{"compound": "CdSe", "space_group": "F-43m", "system": "cleavage on the (110) plane, cut between atomic planes 2.17 Å apart, with Cd and Se outermost on both sides", "method": "DFT (r2SCAN)", "remark": "on a k-mesh that may miss the band edges", "calculated energy gap E_g with the separation across the cleavage plane rigidly increased by 0.15 Å [eV]": 1.00, "calculated energy gap E_g with the separation across the cleavage plane rigidly increased by 0.3 Å [eV]": 0.98, "calculated energy gap E_g with the separation across the cleavage plane rigidly increased by 0.45 Å [eV]": 0.96, "calculated energy gap E_g with the separation across the cleavage plane rigidly increased by 0.6 Å [eV]": 0.95, "calculated energy gap E_g with the separation across the cleavage plane rigidly increased by 0.8 Å [eV]": 0.93, "calculated energy gap E_g with the separation across the cleavage plane rigidly increased by 1.05 Å [eV]": 0.92}